| compound | system | theory | remark | stable charge across the gap of Si [e] |
|---|---|---|---|---|
| SiO2/Si(111) interface with a nearby oxygen vacancy | d = 2.4 Å from interface 1 into a-SiO2, local coordination 2 × Si | HSE | one site in one model; shallow levels aren't counted | 0.00 |